Computed values

formula; system; method; remark; defect level (0/-1) above E_V of a-La2O3 [eV]
interstitial-type H defect near the boundary of non-crystalline La2O3 on non-crystalline SiO2; distance to interface 1 = 4.0 Å, in a-La2O3, local coordination 1 La + 1 O at q = +1, 3 La at q = -1; HISS; "one site in one model; a metastable level in HSE06; includes a wider rearrangement of the stack; the H stays a proton, with its electrons on the stack's own atoms; a charge may be bound only by the small cell; the same calculation in HSE06 missed its lab check"; 3.12